1. Sr$_2$CoFeO$_6$ (P4/mmm): r2SCAN+U calculated band-gap energy 0.00 eV
2. Ba$_3$PdO (R$\bar{3}$): r2SCAN+rVV10 formation energy from the elements -1.24 eV atom⁻¹
3. B1 ThSe: r2SCAN+rVV10 magnetic moment per atom 0.00 μB/atom
4. cubic Ba$_2$YTaO$_6$: DD-r2SCANH with spin-orbit coupling energy by which the lowest direct gap exceeds the band gap with the DD-r2SCANH functional 0.00 eV
5. half-Heusler NbRuSb: HSE06 calculated band-gap energy 1.01 eV
6. BaAgP (P63/mmc): r²SCAN formation energy from the elements -0.89 eV atom⁻¹
7. AlGaAsSb/GaIn$_3$As$_4$ (cation first, ε = −1% in GaIn$_3$As$_4$): r2SCAN (remark: positive if it keeps its carrier in the second material) ΔE$_v$ -0.171 eV, conduction band discontinuity 0.544 eV
8. CaYCuCl$_6$ (C2): r2SCAN+rVV10 V/N 26.6 Å^3/atom
9. YbCu (Pnma): r²SCAN formation energy from the elements -0.23 eV atom⁻¹
10. NbOCl$_2$ (C2): r2SCAN+rVV10 calculated band-gap energy 1.10 eV
11. CuGaO2, doped with 10^18.5 cm⁻³ Zn, grown at 1100 °C with anion share 1 and copper share 0.5: r2SCAN log10 of the free hole concentration p in cm⁻³ 20.16, log₁₀(compensating charge density/cm⁻³) 16.17, supersaturation (μ − μ$_{sat}$) -0.702 eV
12. Rb$_4$HfO$_4$ (P$\bar{1}$): r²SCAN D$_{calc}$ 4.73 g/cm^3, ΔE vs. competing phases -73 meV per atom, cohesive energy 4.53 eV atom⁻¹